DFT results

| Formula | Space group | System | Theory | Result |
|---|---|---|---|---|
| Y2AlIrW2O12 | P21 | - | r2SCAN | magnetic moment per atom 0.00 Bohr magnetons per atom |
| Nb₂SrSe₄ | Cmm2, orthorhombic | - | r2SCAN+rVV10 | K0 71 GPa |
| GaZnGeN₃ | Cc, monoclinic | - | r2SCAN+rVV10 | atomic volume 11.3 Å³ per atom |
| Al₂BeCuLiS₅ | P2₁, monoclinic | - | r2SCAN | magnetic moment per atom 0.00 Bohr magnetons per atom |
| Ba4Ni2Ir3In | P2/m | - | r2SCAN | atomic volume 31.1 Å³ per atom |
| Zr5Al2C3 | R-3m | - | r2SCAN | ρ_calc 5.48 g/cm^3; energy above the lowest-energy combination of other phases 30 meV atom⁻¹; E_coh per atom 6.66 eV atom⁻¹; density of states at the Fermi energy 0.26 per eV per atom |
| Rh2Th2O7 | Fd-3m | - | the study of doping limits (r2SCAN, against HSE06's band edges) | p-type dopability limit above the valence band edge -0.15 eV; n-type doping limit (E_CBM − EF) 1.93 eV |
| PdTi2AsTe2 | R-3m | (01-18) surface | r2SCAN | work function Φ 4.60 eV |
| Ir₂Al₂BaO₇ | P6₃/m, hexagonal | - | HSE06 | formation enthalpy -2.03 eV atom⁻¹ |
| Sc₆K₂Se₃S₆ (21̄1̄2) | P3̄1m, trigonal | - | r2SCAN | work function Φ 3.12 eV |
| Co₂Ni₂Se₅ | P6₃/mmc, hexagonal | - | r2SCAN+rVV10 | ρ_calc 7.18 g/cm^3; energy above the lowest-energy combination of other phases 83 meV atom⁻¹; E_coh per atom 3.99 eV atom⁻¹; density of states at the Fermi energy 0.26 per eV per atom |
| Co₈OsO₃₂S₇ | Pm, monoclinic | - | r2SCAN+U | calculated Eg 1.55 eV |
| CoFe₅TiSc₂ | P3̄m1, trigonal | - | r2SCAN | atomic volume 14.1 Å³ per atom |
| Ga₄ZnCo₂Ge | Pm, monoclinic | - | rev-vdW-DF2 | atomic volume 15.5 Å³ per atom |
| Au₁₅Ag₃Ba₃Cs₂ | R3m, rhombohedral | - | r2SCAN+rVV10 | ρ_calc 11.62 g/cm^3; energy above the lowest-energy combination of other phases 78 meV atom⁻¹; E_coh per atom 3.59 eV atom⁻¹; density of states at the Fermi energy 0.29 per eV per atom |
| Co3PtCu2 | P-3m1 | - | r2SCAN | ρ_calc 11.62 g/cm^3; energy above the lowest-energy combination of other phases 44 meV atom⁻¹; E_coh per atom 4.66 eV atom⁻¹; density of states at the Fermi energy 0.47 per eV per atom |